Computed values

ωB97M-V/SMD//B3LYP-D4 predicts that the wet-etch step in which aqueous OH⁻ breaks the Ge-Si bond of the SiGe cluster model GeH2F-SiH3 (with 3 extra explicit water molecules and 1 M etchant, via an associative route) (remark: this method missed its lab check; the change with temperature is unreliable; ωB97M-V's barriers for Ge and SiGe are far above those from measured etch rates) has a Gibbs free energy barrier at 80 °C (largest rise from the reactants or any preceding minimum) of 93.3 kJ/mol and a lg(k/s⁻¹) per bond from Eyring theory at 80 °C and c(etchant) = 1 mol/L of -0.9.
DFT-r2SCAN predicts that R3m InGaZnO4 with 25% of the Zn atoms replaced by Sn (3.1×10²¹ cm⁻³) (host crystal with unmixed Ga and Zn layers at its undoped r2SCAN lattice constants, regularly spaced neutral dopants on sites with mirror symmetry only, without spin-orbit effects) (remark: not checked against measurements; the host is distorted throughout the cell; another form is close in energy, and other methods may prefer it; the conduction band edge is ill-defined) has an energy shift on doping of the lowest component of the split conduction band minimum of -0.822 eV, a Bloch spectral weight of the lowest-lying level of the split CB edge of 73 %, a conduction band edge shift ΔE_c on doping (second-lowest split level) of 1.546 eV and a spectral weight of the second-lowest sublevel of the split CBM of 24 %.
DFT-r2SCAN gives Sn in fcc Ir (at the Σ3 (111)[1-10] coherent twin STGB) (taking the place of iridium atoms, 1.3 solute atoms per square nanometre) a shortest Sn-Ir contact of 2.76 angstrom, a Bader charge on the tin solute of 1.18 e and a GB expansion along the plane normal, referenced to the clean GB of 0.03 angstrom.
LAK on r2SCAN geometries predicts that a Zn atom (bonded to 4 O; 3.34 Å from the defect) at an O vacancy (charge +2; the missing O was bonded to 1 Ga and 2 Zn; nearest metals Zn at 2.3 Å, Zn at 2.4 Å, Zn at 2.9 Å, Ga at 3.0 Å and Ga at 3.1 Å) in amorphous In-Ga-Zn oxide (In:Ga:Zn = 1:3:6) (remark: such values missed their lab check; a learned potential made the glass; includes a lasting rearrangement of the glass; the sign means little, as η is near 1) has a ⁶⁷Zn quadrupolar coupling constant C_Q of 10.3 MHz.
DFT-r2SCAN gives an O atom (bonded to 1 In and 2 Ga; 2.35 Å from the defect) at an O vacancy holding two H (charge +2; as one H on metal and a hydroxyl; the missing O was bonded to 2 In and 2 Ga; nearest metals Ga at 1.8 Å, In at 2.4 Å, Ga at 2.4 Å, In at 2.4 Å and Ga at 3.4 Å) in amorphous indium gallium oxide with an atomic In:Ga ratio of 3:1 (remark: such values missed their lab check; a learned potential made the glass; the sign means little, as η is near 1) a ¹⁷O quadrupolar coupling constant C_Q of -5.87 MHz and a η (EFG) of 0.95.
harmonic transition-state theory on rev-vdW-DF2 predicts that the reaction SiH3N(CH3)2* → SiH2N(CH3)2* + H* on Si-terminated Mo3Si(110) precovered with 17.7 Mo per nm² (1.35 nm² cell) (remark: this method missed its lab check on clean surfaces' barriers; the saddle is mainly another motion than the bond's breaking; may be too fast, as any rise to the separated fragments isn't counted) has a log10 of the probability of reaction per surface impingement from the gas at 300 °C of 0.0.
DD-RSH-CAM gives Ni_B in monoclinic Al7BN8 (space group Cm) (ordered alloy) (remark: this method missed its lab check on levels) a zero-phonon transition energy for electron capture by the q = 0 defect of 4.19 eV, a relaxation energy E_rel (electron capture, initial charge 0) of 0.88 eV, a mean phonon energy E_ph for capture of an electron by the 0 charge state of 88 meV, a Huang–Rhys factor (lower bound) for electron capture in the 0 charge state of 10.0, a configuration-coordinate crossing-point barrier for electron capture by the 0 charge state of 3.13 eV and a luminescence peak if a centre of charge 0 captures an electron radiatively of 3.31 eV.
r2SCAN+rVV10 gives a C atom (in C12H31MoN4; bonded to N and 3 C; one of 2 alike) of reacted Mo(NtBu)2(NMe2)2 (turned into C12H31MoN4 (with H from the slab, on O)) on (OH + H)/Si(100)-(2×1) (one pair per dimer, all OH on one side of the row) (areal coverage of 0.42 per square nanometer) (remark: the surface is metastable, as it has a lower form; other products may be lower) a d_C-N of 1.44 angstrom, a C-C bond length (min) of 1.53 angstrom, a length of the longest carbon–carbon bond of 1.54 angstrom and a height relative to the topmost heavy atom of the surface before adsorption of 4.6 angstrom.
PBEsol on r2SCAN geometries gives Sn diffusion via vacancies in cubic AlSc (space group Pm-3m) (starting from an Sn_Sc–V_Sc pair, whose minimum-energy arrangement puts Sn on the Al sublattice) (remark: the same calculation in r2SCAN missed its lab check; the whole cell distorts, so it may depend on the cell's size; may not be converged with the cell's size; an upper bound) an activation energy for diffusion with a frozen-in vacancy concentration of 1.00 eV.
DFT-r2SCAN gives Mn diffusion via vacancies in orthorhombic molybdenum hemicarbide (space group Pbcn) (on the Mo site, paired with a V_Mo, axes a < c < b) a Q_Bader(Mn), lowest-energy state of 0.84 e, a magnetic moment of the manganese atom in the minimum-energy configuration of 3.21 Bohr magnetons, a ΔV_rel (ground state) of -5.9 Å^3 and a shortest Mn-C distance in the lowest-energy state of 2.05 angstrom.
DFT-HSE06 predicts that Mg on Al's site next to a vacancy of N in wurtzite AlN (space group P63mc) (charge -1, spin 1/2, about Cs symmetry, nucleus: N with 4 Al at 1.88 to 1.90 Å, 1.9 Å from the atom with the most spin) has a ¹⁴N HFC principal value A_ii (lowest in magnitude) of 23.1 MHz, a ¹⁴N HFC principal value A_ii (second largest in magnitude) of 23.4 MHz, a largest-magnitude principal component of the nitrogen-14 hyperfine interaction of 30.3 MHz and a core-polarization correction to the ¹⁴N Fermi-contact hyperfine coupling of -1.78 MHz.
optB88-vdW//rev-vdW-DF2 predicts that the surface reaction Hf(NH)Cl2(ads) → Hf(HCl)NCl(ads) on HfN(100) with Hf/N termination (remark: this method puts whole depositions too far uphill) has a reaction energy with each species adsorbed separately of 2.91 eV.
DFT-PBEsol gives aluminum diffusion along the CSL heterointerface of Cu(111) and Ti(0001) (surface cell ratio 4:3, misorientation 30°, Ti strain ε1 = -0.6%, ε2 = -0.6%) (remark: the same calculation in r2SCAN missed its lab check; an idealized interface) an E_m of the substitutional Al–Cu vacancy pair along [-101] of 0.89 eV and an E_m of the substitutional Al–Cu vacancy pair along [1-21] of 0.89 eV.
r2SCAN+rVV10 gives a wurtzite Al0.67Sc0.33N(0001) film sandwiched between two Pt(111) electrodes under short-circuit boundary conditions (8 cation planes thick, ordered alloy with zigzag chains of the rarer cation, fcc Pt strained to fit the film, abrupt single-domain model, polarized from bottom to top, with one N vacancy in the outermost layer at the bottom interface, one per 55 Å², neutral cell, planes counted from the interface that the polarization points away from) (remark: not checked against measurements) an out-of-plane polar cation–anion displacement in cation layer 1 of 0.36 angstrom, an out-of-plane polar cation–anion displacement in cation layer 2 of 0.51 angstrom, an out-of-plane polar cation–anion displacement in cation layer 3 of 0.52 angstrom, an out-of-plane polar cation–anion displacement in cation layer 4 of 0.52 angstrom, an out-of-plane polar cation–anion displacement in cation layer 5 of 0.52 angstrom and an out-of-plane polar cation–anion displacement in cation layer 6 of 0.51 angstrom.
r2SCAN ΔSCF on r2SCAN+rVV10 geometries gives a surface Zn atom (bonded to O and 2 F, and to O of the adsorbate; 0.9 Å below the adsorbate-free surface's top heavy atom) beside intact adsorbed MeOH on fluorinated ZnO(10-10) (wurtzite) with F at 11.9 per nm² (areal coverage of 0.75 per square nanometer) (remark: its lab check passed, but had no case like this; the surface is metastable, as it has a lower form) a Zn 2p3/2 binding energy shift relative to the substrate peak of -0.01 eV, an initial-state component of the Zn 2p3/2 binding energy shift with respect to the substrate line of -0.75 eV and a final-state relaxation term in BE(Zn 2p3/2) − BE(substrate Zn 2p3/2) of 0.74 eV.
r2SCAN+rVV10 gives the band of the symmetric N-C stretch of CH3 bonded to N (3 modes per cell) at the reacting site after the step Hf-O-H* + Zr(NMe2)4 → Hf-O-Zr(NMe2)3* + HNMe2 (earlier: HfCl4 binds at O-H and loses Cl as HCl, then H2O replaces the grafted group's Cl with OH, releasing HCl (three times)) on hydroxylated α-cristobalite SiO2(101) (single silanols, 4.9 OH/nm²) (1.6 nm² per periodic cell) (remark: such values missed their lab check in r2SCAN+rVV10; the product may have lower forms) a harmonic frequency ω of the band's lowest-frequency mode of 931 cm-1 and a highest harmonic frequency in the band of 974 cm-1.
PBE0-D3(BJ)/SMD//B3LYP-D4 gives the reaction of the F⁻ anion with the silicon nitride model compound Si(NH2)F2-N(SiH3)2 to break the Si–N bond under aqueous conditions (with 3 extra explicit water molecules and 1 M etchant, via an associative route) (remark: this method missed its lab check; probably overstates the barrier, as another protonated group would leave first; ωB97M-V's Si-N barriers are far below those from measured etch rates) a lg(k/s⁻¹) per bond from Eyring theory at 25 °C and c(etchant) = 1 mol/L of 1.1.
DFT-HSE06 predicts that V_Si near the interface of SiO2 on the polar faces of 4H-SiC, model 4 (in 4H-SiC at a depth of 6.4 Å from its C-face (000-1) interface with SiO2 (no. 2), 4 C in the site's first shell) (remark: one site in one model; this method missed its lab check) has a Franck–Condon level for -1 → -2 above the valence band top of 4H-SiC of 2.83 eV, a structural relaxation energy after vertical charging, q = -1 to q = -2 of 0.38 eV, a Franck–Condon level for -2 → -1 above the valence band top of 4H-SiC of 2.08 eV, a structural relaxation energy after vertical charging, q = -2 to q = -1 of 0.37 eV and a mass-weighted distortion ΔQ (-1/-2) of 1.0 amu^½ Å.
r2SCAN+rVV10 gives a C atom (bonded to 3 H and Si; one of 3 alike) of intact adsorbed SiHMe3 on hydroxylated monoclinic ZrO2(-111), with 4.5 bridging OH per nm² (coverage 0.75 per nm²) a d_C-H of 1.09 angstrom, a d_C-Si of 1.86 angstrom and a height relative to the topmost heavy atom of the surface before adsorption of 2.9 angstrom.
r2SCAN molecular dynamics predicts that one impact of a neutral 50 eV Ne atom on bare monoclinic HfO2(-111) (incident along the normal, aimed at a point 0.1 Å from the highest Hf atom, on a line that passes 1.69 Å from O at the top and 0.10 Å from Hf 0.9 Å below the top, slab at 0 K, at the moment of the greatest force on the projectile) (remark: the pseudopotentials make the closest collision's repulsion too high; the total energy wasn't well conserved; one trajectory, not a mean) has a projectile's kinetic energy of 0.62 eV.
transition-state theory on r2SCAN-D4//PBE0-D3(BJ) predicts that the gas-phase reaction Lu(OMe)3 → LuH(OMe)2 + HCHO (remark: not checked against measurements; the saddle lies below the separated products) has a log10 k∞ (s⁻¹) at 200 °C of -10.4, a log10 k∞ (s⁻¹) at 300 °C of -5.3 and a log10 k∞ (s⁻¹) at 400 °C of -1.7.
BEEF-vdW on rev-vdW-DF2 geometries gives an ordered monolayer of the thiol C8H18S (R-SH → RS* + ½ H2, R = octyl) on bare CoSi2(111), ending in a Si-Co-Si trilayer (molecules packed at 5.47 per nm², 2 to a cell) (remark: not checked against measurements) an average reaction energy per adsorbate (uncoated surface and gas as reference, negative = favourable) of -0.57 eV and a Φ_bare of 5.36 eV.
PBE0-D3(BJ)//ωB97X-D3(BJ) predicts that the gas-phase dissociative ionization e⁻ + W(CO)4(NMe3) → W(CO)3(NMe3)⁺ + CO + 2 e⁻ (remark: not checked against measurements) has a minimum energy thermochemically required for the reaction at 0 K of 8.79 eV.
r2SCAN+rVV10 gives an adsorbed Sn5 cluster on the basal plane of monolayer 1T-PtSe2 (lowest-energy geometry found, no chemical reaction with the support) (remark: this method missed its lab check; the program warned about an electronic state) an energy to remove one atom from the cluster as an isolated adatom of 1.44 eV.
DFT-HSE06 gives a regular As-As bond with added H and F near the interface of Al2O3 on As-terminated In0.5Ga0.5As(001) (1.2 Å into the In0.5Ga0.5As from interface 1, the upper As-terminated (001) face of In0.5Ga0.5As against Al2O3) (remark: one site in one model; the defect moves or rebonds away from this site) a net spin moment, q = +2 of 0.00 Bohr magnetons.
a mean-field microkinetic model on r2SCAN+rVV10//rev-vdW-DF2 (worse than guessing on published processes) predicts that Co growth on Co(0001) by thermal ALD, half-cycle A: Co(CO)3(NO), half-cycle B: CH3CH(CH3)OH (doses: 10 Pa for 2 s then 100 Pa for 10 s, with 5 s purges) (remark: this model missed its lab check; the model has no sink for the precursor's carbon, so any that stays limits growth; self-limited growth) has a net Co atom uptake per ALD cycle at 200 °C of 28 atoms/nm².
PW6B95-D3(BJ)//ωB97X-D3(BJ) gives Pt(CH3)2(CO)2 + HI → PtH(CH3)2I(CO)2 (gas phase, oxidative addition) (remark: the same calculation in ωB97M-V missed its lab check on transition metals' reaction enthalpies; the path may end in a higher isomer of the product) an enthalpy change of the reaction at 298 K of -10.7 kJ/mol.
r2SCAN+rVV10 gives a single C adatom on Pd(100) (remark: not checked against measurements; the slab's magnetism may be an artefact) an E_ads (vs. isolated atom, negative = bound) of -7.935 eV.
HSE06 on r2SCAN geometries predicts that an In atom (bonded to 6 O; 3.03 Å from the defect) at an O vacancy with one H 2.7 Å away (charge -1; as H on metal; the missing O was bonded to 1 In, 1 Ga and 1 Zn; the metals nearest to the vacant site are Ga at 1.6 Å, Zn at 1.7 Å, In at 2.3 Å, Zn at 3.2 Å and Zn at 3.7 Å) in amorphous In-Ga-Zn oxide (In:Ga:Zn = 5:1:6) (remark: such values missed their lab check, which had only other elements; a learned potential made the glass; it may ionize in a larger cell; metals trap two of the electrons, and in HSE06 such forms are almost never as stable as charge +1; the sign means little, as η is near 1) has a ¹¹⁵In quadrupolar coupling constant C_Q of -153 MHz.
r2SCAN on r2SCAN+rVV10 geometries gives a surface Ti atom (bonded to 5 O, and to Cl of the adsorbate; 0.8 Å below the adsorbate-free surface's top heavy atom; one of 3 alike) beside intact adsorbed HfCl4 on clean anatase TiO2(101) surface (areal coverage of 0.86 per square nanometer) (remark: less sure, as electrons probably drifted into a level that the hole pulls down) a Ti Bader charge (core-hole state, incl. hole charge) of 2.05 e.
PBEsol (partly with r2SCAN force constants) + T-matrix and Boltzmann transport predicts that Zn_i in 4H-carborundum (4H stacking, 1 × 10²⁰ uncharged defects per cubic centimetre) (remark: the same calculation in r2SCAN missed its lab check; from a small supercell, whose images affect the defect strongly) has a mean phonon-defect scattering rate at 2 THz (force-constant perturbation only) of 0.12 ns⁻¹, a mean phonon-defect scattering rate at 3 THz (force-constant perturbation only) of 0.67 ns⁻¹, a mean phonon-defect scattering rate at 4 THz (force-constant perturbation only) of 2.7 ns⁻¹, a mean phonon-defect scattering rate at 6 THz (force-constant perturbation only) of 34 ns⁻¹, a mean phonon-defect scattering rate at 8 THz (force-constant perturbation only) of 140 ns⁻¹ and a mean phonon-defect scattering rate at 12 THz (force-constant perturbation only) of 130 ns⁻¹.
r2SCAN ΔSCF on r2SCAN+rVV10 geometries predicts that a C atom (in C2H6GaO; bonded to 2 H, C and Ga) of the adsorbed product of the step O-GaEt2* + H2O → O-GaEt(OH)* + C2H6 (earlier: GaEt3 binds at O-H and loses Et as C2H6) on β-phase Ga2O3 (010) facet with a hydroxyl layer of 5.8 terminally bound and 5.8 bridge-bonded OH per nm² (areal coverage of 0.73 per square nanometer) (remark: its lab check passed, but had no case like this; the product may have lower forms) has a C 1s BE (vs. E_vac of the adsorbate-free surface, one-point calibration to experiment) of 289.42 eV.